## InY2Cl7 [#62]
r²SCAN results
r2SCAN gap without the coupling: 4.04 eV